First-principles data

amorphous InGaZnO_x (In/Ga/Zn molar ratio 1/2/1), O atom (bonded to 1 In, 2 Ga and 1 Zn; 3.74 Å from the defect) at an O vacancy holding one H (charge +1; as H on metal; the missing O was bonded to 1 In and 2 Zn; nearest metals Zn at 1.9 Å, In at 1.9 Å, Zn at 1.9 Å, Ga at 3.5 Å and Ga at 3.7 Å); r²SCAN (remark: such values missed their lab check; a learned potential made the glass; includes a lasting rearrangement of the glass); quadrupole coupling C_Q of ¹⁷O: 0.75 MHz; field-gradient asymmetry η: 0.87
amorphous InGaZnO_x (In/Ga/Zn molar ratio 1/4/1), O atom (bonded to 1 In, 1 Ga and 2 Zn; 3.33 Å from the defect) at an O vacancy (charge 0; the missing O was bonded to 1 In, 1 Ga and 1 Zn; nearest metals In at 2.3 Å, Zn at 2.3 Å, Ga at 2.6 Å, Ga at 2.6 Å and Zn at 3.2 Å); LAK on r2SCAN geometries (remark: such values missed their lab check; a learned potential made the glass; it may ionize in a larger cell; includes a lasting rearrangement of the glass); quadrupole coupling C_Q of ¹⁷O: 2.25 MHz
amorphous Ga-Zn mixed oxide with a molar Ga-to-Zn ratio of 1:2, O atom (bonded to 2 Ga and 2 Zn; 2.83 Å from the defect) at interstitial H (charge +1; as a hydroxyl; nearest metals Ga at 2.2 Å, Ga at 2.4 Å, Zn at 2.5 Å, Zn at 2.7 Å and Zn at 2.9 Å); LAK on r2SCAN geometries (remark: such values missed their lab check; a learned potential made the glass); quadrupole coupling C_Q of ¹⁷O: 2.08 MHz
amorphous InGaZnO_x (In/Ga/Zn molar ratio 2/3/1), O atom (bonded to 1 In, 2 Ga and 1 Zn; 2.70 Å from the defect) at an O vacancy with one H 6.0 Å away (charge -1; as H on metal; the missing O was bonded to 1 In and 2 Ga; the metals nearest to the vacant site are In at 2.0 Å, Zn at 2.3 Å, Ga at 2.5 Å, Ga at 3.0 Å and In at 3.1 Å); LAK on r2SCAN geometries (remark: such values missed their lab check; a learned potential made the glass; it may ionize in a larger cell; metals trap two of the electrons, and in HSE06 such forms are almost never as stable as charge +1); quadrupole coupling C_Q of ¹⁷O: 1.70 MHz
amorphous InGaZnO4 with a low mass density of 4.75 g cm⁻³, O atom (bonded to 1 In and 2 Zn; 3.38 Å from the defect) at an O vacancy (charge +2; the missing O was bonded to 1 In and 3 Zn; nearest metals Zn at 2.0 Å, Zn at 2.5 Å, In at 2.5 Å, Zn at 2.9 Å and Zn at 3.2 Å); r²SCAN (remark: such values missed their lab check; a learned potential made the glass); quadrupole coupling C_Q of ¹⁷O: 5.30 MHz; field-gradient asymmetry η: 0.37
amorphous InGaZnO_x (In/Ga/Zn molar ratio 2/1/3), O atom (bonded to 1 In and 3 Zn; 2.58 Å from the defect) at interstitial H (charge +1; as a hydroxyl; nearest metals Zn at 2.4 Å, Zn at 2.5 Å, In at 2.5 Å, Ga at 2.7 Å and In at 2.7 Å); r²SCAN (remark: such values missed their lab check; a learned potential made the glass; includes a lasting rearrangement of the glass); quadrupole coupling C_Q of ¹⁷O: 2.27 MHz; field-gradient asymmetry η: 0.71
amorphous InGaZnO_x (In/Ga/Zn molar ratio 2/1/2), O atom (of a hydroxyl; neighbours Ga at 2.10 Å (which has 5 O), Zn at 2.14 Å (5 O), In at 2.19 Å (6 O); H at 0.971 Å; 0.97 Å from the defect) at interstitial H (charge -1; as a hydroxyl; nearest metals Ga at 2.3 Å, Ga at 2.5 Å, Ga at 2.6 Å, Zn at 2.6 Å and In at 2.6 Å); HSE06 on r2SCAN geometries (remark: such values missed their lab check; a learned potential made the glass; metals trap two of the electrons, and in HSE06 such forms are almost never as stable as charge +1; includes a lasting rearrangement of the glass); quadrupole coupling C_Q of ¹⁷O: -5.94 MHz; field-gradient asymmetry η: 0.53
amorphous In-Ga mixed oxide with a molar In-to-Ga ratio of 1:2, O atom (of a hydroxyl; neighbours Ga at 1.95 Å (which has 5 O), In at 2.21 Å (5 O); H at 0.985 Å; 0.98 Å from the defect) at interstitial H (charge -1; as a hydroxyl; nearest metals Ga at 2.4 Å, Ga at 2.6 Å, In at 2.6 Å, Ga at 2.7 Å and In at 3.0 Å); HSE06 on r2SCAN geometries (remark: such values missed their lab check; a learned potential made the glass; metals trap two of the electrons, and in HSE06 such forms are almost never as stable as charge +1; the sign means little, as η is near 1); quadrupole coupling C_Q of ¹⁷O: 5.31 MHz; field-gradient asymmetry η: 0.88
amorphous Ga2O3 (a-Ga2O3), O atom (bonded to 3 Ga; 3.41 Å from the defect) at interstitial H (charge -1; as a hydroxyl; nearest metals Ga at 2.5 Å, Ga at 2.6 Å, Ga at 3.1 Å, Ga at 3.1 Å and Ga at 3.2 Å); HSE06 on r2SCAN geometries (remark: such values missed their lab check; a learned potential made the glass; metals trap two of the electrons; includes a lasting rearrangement of the glass); quadrupole coupling C_Q of ¹⁷O: 5.19 MHz
amorphous In-Zn oxide (In:Zn = 1:1), O atom (bonded to 2 In and 2 Zn; 3.30 Å from the defect) at an O vacancy (charge +2; the missing O was bonded to 2 In and 2 Zn; nearest metals In at 2.4 Å, In at 2.7 Å, Zn at 2.7 Å, Zn at 2.7 Å and Zn at 2.7 Å); HSE06 on r2SCAN geometries (remark: such values missed their lab check; a learned potential made the glass); quadrupole coupling C_Q of ¹⁷O: -1.77 MHz
amorphous InGaZnO_x (In/Ga/Zn molar ratio 3/2/1), O atom (bonded to 2 In and 2 Zn; 2.66 Å from the defect) at an O vacancy holding two H (charge 0; as two H on metals; the missing O was bonded to 2 In, 1 Ga and 1 Zn; nearest metals Zn at 1.7 Å, Ga at 2.0 Å, In at 2.8 Å, In at 2.8 Å and In at 3.2 Å); r²SCAN (remark: such values missed their lab check; a learned potential made the glass; includes a lasting rearrangement of the glass); quadrupole coupling C_Q of ¹⁷O: -2.22 MHz; field-gradient asymmetry η: 0.62
amorphous Ga-Zn oxide (Ga:Zn = 2:1), O atom (bonded to 2 Ga and 2 Zn; 3.05 Å from the defect) at interstitial H (charge -1; as a hydroxyl; nearest metals Ga at 2.3 Å, Zn at 2.4 Å, Ga at 2.5 Å, Ga at 2.5 Å and Zn at 2.7 Å); r²SCAN (remark: such values missed their lab check; a learned potential made the glass; metals trap two of the electrons; includes a lasting rearrangement of the glass); quadrupole coupling C_Q of ¹⁷O: 2.52 MHz; field-gradient asymmetry η: 0.59